Calculated properties

## gas-phase dissociation GaMe2Et → GaMe2 + C2H5
CCSD(T)//ωB97X-D3(BJ) results
remark: not checked against measurements
bond dissociation energy at 0 K: 3.08 eV

## As(CF3)2(g) dissociating to As(CF3)(g) and CF3(g)
r²SCAN-D4//ωB97X-D3(BJ) results
remark: not checked against measurements
bond dissociation energy at 0 K: 2.37 eV

## gas-phase dissociation SiMe3(O2CH) → SiMe3 + O2CH
B2GP-PLYP-D3(BJ)//ωB97X-D3(BJ) results
remark: not checked against measurements
bond dissociation energy at 0 K: 5.51 eV

## gas-phase dissociation HfEtCl → HfEt + Cl
r²SCAN-D4//ωB97X-D3(BJ) results
remark: not checked against measurements; the spin-orbit correction may lower a closed shell slightly too much
bond dissociation energy at 0 K: 5.40 eV

## gas-phase dissociation CHCl=CHCl → CHClCH + Cl, parent molecule: (Z)-1,2-dichloroethylene
ωB97M-V//ωB97X-D3(BJ) results
remark: not checked against measurements
bond dissociation energy at 0 K: 4.06 eV

## gas-phase dissociation Al(allyl)2 → Al(allyl) + allyl
ωB97M-V//ωB97X-D3(BJ) results
remark: not checked against measurements
bond dissociation energy at 0 K: 1.04 eV

## the gas-phase dissociation GaCl(OH2) → GaCl + H2O
PBE0-D3(BJ)//ωB97X-D3(BJ) results
remark: not checked against measurements
bond dissociation energy at 0 K: 0.30 eV

## the gas-phase dissociation InH2(hmds) → InH2 + hmds, hmds: bis(trimethylsilyl)amido
B2GP-PLYP-D3(BJ)//ωB97X-D3(BJ) results
remark: not checked against measurements
bond dissociation energy at 0 K: 3.69 eV

## the gas-phase dissociation OCH3 → CH3 + O, parent molecule: methoxy radical
CCSD(T)//ωB97X-D3(BJ) results
remark: not checked against measurements
bond dissociation energy at 0 K: 3.77 eV

## the gas-phase dissociation TaHCl3 → TaHCl2 + Cl
B2GP-PLYP-D3(BJ)//ωB97X-D3(BJ) results
remark: not checked against measurements
bond dissociation energy at 0 K: 4.64 eV

## gas-phase dissociation InMe2(acac) → InMe(acac) + CH3, acac: acetylacetonato
ωB97M-V//ωB97X-D3(BJ) results
remark: not checked against measurements
bond dissociation energy at 0 K: 2.85 eV

## vapor-phase elimination of atomic H from InH3(NH3) to give InH2(NH3)
r²SCAN-D4//ωB97X-D3(BJ) results
remark: not checked against measurements
bond dissociation energy at 0 K: 3.05 eV

## gas-phase dissociation GaH2Ph → GaH2 + Ph
r²SCAN-D4//ωB97X-D3(BJ) results
remark: not checked against measurements
bond dissociation energy at 0 K: 3.45 eV

## gas-phase dissociation BHEt → BEt + H
PBE0-D3(BJ)//ωB97X-D3(BJ) results
remark: not checked against measurements
bond dissociation energy at 0 K: 3.37 eV

## gas-phase dissociation GaMe2(vinyl) → GaMe(vinyl) + CH3
ωB97M-V//ωB97X-D3(BJ) results
remark: not checked against measurements
bond dissociation energy at 0 K: 3.27 eV

## vapor-phase elimination of atomic F from CFBrI to give CBrI
B2GP-PLYP-D3(BJ)//ωB97X-D3(BJ) results
remark: not checked against measurements
bond dissociation energy at 0 K: 4.27 eV

## vapor-phase elimination of atomic F from TaF5(C2H4) to give TaF4(C2H4)
PBE0-D3(BJ)//ωB97X-D3(BJ) results
remark: not checked against measurements
bond dissociation energy at 0 K: 5.42 eV

## the gas-phase dissociation Mn(OH) → Mn + OH
ωB97M-V//ωB97X-D3(BJ) results
remark: not checked against measurements
bond dissociation energy at 0 K: 3.10 eV

## vapor-phase elimination of atomic O from SbO(OH)2 to give Sb(OH)2
ωB97M-V//ωB97X-D3(BJ) results
remark: not checked against measurements
bond dissociation energy at 0 K: 3.24 eV

## gas-phase dissociation BMe(AsH3) → BMe + AsH3
CCSD(T)//ωB97X-D3(BJ) results
remark: not checked against measurements; a ground state's spin is unsure
bond dissociation energy at 0 K: 0.01 eV

## the gas-phase dissociation GeClBr2 → GeClBr + Br
CCSD(T)//ωB97X-D3(BJ) results
remark: not checked against measurements
bond dissociation energy at 0 K: 1.37 eV

## gas-phase dissociation GaF3(thf) → GaF3 + THF, thf: tetrahydrofuran
PBE0-D3(BJ)//ωB97X-D3(BJ) results
remark: not checked against measurements
bond dissociation energy at 0 K: 1.37 eV

## the gas-phase dissociation HfH(NMe2)3 → HfH(NMe2)2 + NMe2
B2GP-PLYP-D3(BJ)//ωB97X-D3(BJ) results
remark: not checked against measurements
bond dissociation energy at 0 K: 4.39 eV

## vapor-phase elimination of atomic Br from HfOBr to give HfO
ωB97M-V//ωB97X-D3(BJ) results
remark: not checked against measurements
bond dissociation energy at 0 K: 3.43 eV

## vapor-phase elimination of atomic Cl from CHCl3 to give CHCl2
ωB97M-V//ωB97X-D3(BJ) results
remark: not checked against measurements
bond dissociation energy at 0 K: 3.16 eV

## vapor-phase elimination of atomic O from B(O)H to give BH
ωB97M-V//ωB97X-D3(BJ) results
remark: not checked against measurements
bond dissociation energy at 0 K: 9.57 eV

## vapor-phase elimination of atomic I from CClI2 to give CClI
PBE0-D3(BJ)//ωB97X-D3(BJ) results
remark: not checked against measurements
bond dissociation energy at 0 K: 2.00 eV

## gas-phase dissociation AlH2(NMe2) → AlH2 + NMe2
B2GP-PLYP-D3(BJ)//ωB97X-D3(BJ) results
remark: not checked against measurements
bond dissociation energy at 0 K: 4.08 eV

## vapor-phase elimination of atomic H from GaH2F to give GaHF
r²SCAN-D4//ωB97X-D3(BJ) results
remark: not checked against measurements
bond dissociation energy at 0 K: 3.21 eV

## gas-phase dissociation TaCl4(NMe2) → TaCl3(NMe2) + Cl
ωB97M-V//ωB97X-D3(BJ) results
remark: not checked against measurements
bond dissociation energy at 0 K: 3.71 eV

## gas-phase dissociation AlBr3(NCMe) → AlBr2(NCMe) + Br, NCMe: acetonitrile
B2GP-PLYP-D3(BJ)//ωB97X-D3(BJ) results
remark: not checked against measurements
bond dissociation energy at 0 K: 4.53 eV

## the gas-phase dissociation Zn(SMe) → Zn + SMe
B2GP-PLYP-D3(BJ)//ωB97X-D3(BJ) results
remark: not checked against measurements
bond dissociation energy at 0 K: 0.93 eV